## ordered Hf$_{0.5}$Ti$_{0.5}$Si (space group Pmc2$_{1}$), -2.4% uniaxial strain along [100]
GGA-PBEsol results
volume: 15.6 Å³/atom

## PdMoTe$_{4}$ (space group P2/m), on the lattice of PtMoTe4
r²SCAN+rVV10 results
density of states within about 0.2 eV of the Fermi level: 0.666 states/eV per atom

## ordered Hf$_{0.5}$Zr$_{0.5}$GeO$_{4}$ (space group Cm)
GGA-PBE results
hole mass (harmonic mean over directions): 3.412 m_e

## Mo$_{3}$SSe$_{3}$Te$_{2}$, sheet, -0.5% biaxial strain in its plane
PET-OMAD-S (machine-learned potential) results
energy relative to the unstrained cell: 0.684 meV/atom
mean in-plane stress, positive in tension: -0.675 N/m